Simulation summary

compound, system, theory, remark, "pre-reaction coadsorption energy of both molecules, negative when bound [eV]", energy of reaction between the separated reactants and the separated products [eV], "energy of reaction at the most favorable site found, from isolated reactants to desorbed products [eV]", "reaction energy with products still adsorbed, relative to the separated reactants [eV]"
hydroxylated α-quartz SiO2(0001) with 9.7 geminal silanols per nm², "etch step (*O)2SiF(OH) + HF(g) + H2O(g) → (*O)SiF2(OH) + *OH + H2O(g) (HF breaking the Si-O back bond, with H2O as the proton's relay), A = 1.44 nm² per surface cell", RPBE//r²SCAN+rVV10, not checked against measurements, -0.43, 0.71, -0.04, 0.57